| Compound | System | Method | Remark | Result |
|---|---|---|---|---|
| reaction Ir(EtCp)(chd)* → Ir(cyclo[CH2CHCHCHCHCH])(EtCp)* + H* on Ir(211) | chd: 1,3-cyclohexadiene | optB88-vdW//rev-vdW-DF2 | the same calculation in rev-vdW-DF2 missed its lab check; an adsorbate's ring lies on the surface, and has nearly left its metal; DFT didn't follow the whole path | reaction barrier measured from the adsorbed reactant 0.11 eV |
| bond scission of adsorbed Ni(PF3)4 that gives Ni(PF3)3* and PF3* on the Al-terminated (10-11) surface of Ni2Al3 | - | r2SCAN+rVV10//rev-vdW-DF2 | the same calculation in rev-vdW-DF2 missed its lab check; only an estimate, as no saddle converged | reaction barrier measured from the adsorbed reactant 0.97 eV; apparent activation energy relative to the gas-phase reactant 0.40 eV |
| dissociation of adsorbed TiCl into adsorbed Ti and Cl on the Al-terminated Al3Ti(110) surface precovered with 10.7 C per nm² | surface cell area 1.4 nm² | rev-vdW-DF2 | this method missed its lab check on clean surfaces' barriers; the surface itself rearranges; an adsorbed state may be short-lived; the layer has a lower arrangement that the search missed; may include a further rebuilding of the surface | reaction barrier measured from the adsorbed reactant 0.29 eV |
| reaction MoO2(acac)2* → MoO2(CH3C(O)CHC(CH2)O)(acac)* + H* on Mo(321) | acac: acetylacetonate | optB88-vdW//rev-vdW-DF2 | the same calculation in rev-vdW-DF2 missed its lab check; the barrier may be far too high, as the path may not begin at the reactant's lowest pose | reaction barrier measured from the adsorbed reactant 0.62 eV |
| H transfer from adsorbed HCOOH to the surface, leaving adsorbed HCOO, on Rh(211) already bearing 1.7 MeCp ligands per square nanometer | surface cell area 1.78 nm² | r2SCAN+rVV10//rev-vdW-DF2 | the same calculation in rev-vdW-DF2 missed its lab check on clean surfaces' barriers; the layer has a lower arrangement that the search missed; the slab's lower magnetic state isn't used | reaction barrier measured from the adsorbed reactant 0.24 eV; reverse activation barrier from the separately adsorbed products 1.37 eV |
| reaction Si2H6* → SiH3SiH2* + H* on Si-terminated MnP-type RhSi(011) (axes b < a < c) precovered with 4.4 PF3 per nm² | surface cell area 1.58 nm² | r2SCAN+rVV10//rev-vdW-DF2 | the same calculation in rev-vdW-DF2 missed its lab check on clean surfaces' barriers; an adsorbed state may be short-lived; the top lies below the separated reactants or products | reaction barrier measured from the adsorbed reactant -0.05 eV; reverse activation barrier from the separately adsorbed products 0.63 eV |
| reaction AlH3(N(CH3)3)* → AlH3* + N(CH3)3* on Al-terminated RuAl(100) precovered with 22.3 Ru per nm² | surface cell area 1.07 nm² | optB88-vdW//rev-vdW-DF2 | the same calculation in rev-vdW-DF2 missed its lab check on clean surfaces' barriers; a bond is so stretched that an adsorbate may be little more than its pieces; the program warned about an electronic state; a pose with a barely broken bond is lower; an adsorbed state may be short-lived; it may split as it lands; the layer has a lower arrangement that the search missed; the layer is metastable | reaction barrier measured from the adsorbed reactant 1.65 eV |
| reaction Me-amd* → CH3CNCH3* + CH3N* on Al-terminated NiAl(100) | Me-amd: N,N'-dimethylacetamidinate | rev-vdW-DF2 | this method missed its lab check | reaction barrier measured from the adsorbed reactant 0.28 eV |
| H elimination from adsorbed SiH3Cl to adsorbed SiH2Cl on Si-terminated IrSi(011) (lattice axes b < a < c) carrying 7.6 preadsorbed Si/nm² | surface cell area 1.57 nm² | RPBE//rev-vdW-DF2 | the reactant is unbound in this method, so this means little | reaction barrier measured from the adsorbed reactant 0.30 eV |
| reaction C2H2* → 2 CH* on Si-terminated ZrSi2(021) (axes c < a < b) | - | r2SCAN+rVV10//rev-vdW-DF2 | the same calculation in rev-vdW-DF2 missed its lab check | reaction barrier measured from the adsorbed reactant 1.35 eV; apparent activation energy relative to the gas-phase reactant -1.41 eV |
| the reaction Ru(CH2CHCHCH2)(PhEt)* → Ru(cyclo[C(CH2CH2)CHCHCHCHCH])(CH2CHCHCH2)* + H* on Ru(10-15) precovered with 5.9 NH per nm² | 1.69 nm² cell, PhEt: ethylbenzene | r2SCAN+rVV10//rev-vdW-DF2 | the same calculation in rev-vdW-DF2 missed its lab check on clean surfaces' barriers; the layer rearranges into a higher form than its reference, and a lower one may exist; the barrier may be far too high, as the path may not begin at the reactant's lowest pose; the search may have missed a lower arrangement of the layer | reaction barrier measured from the adsorbed reactant 0.88 eV |
| the reaction CH3NH* → CH2NH* + H* on Al/Cu-terminated θ-CuAl2(101) | - | r2SCAN+rVV10//rev-vdW-DF2 | the same calculation in rev-vdW-DF2 missed its lab check | reaction barrier measured from the adsorbed reactant 1.55 eV |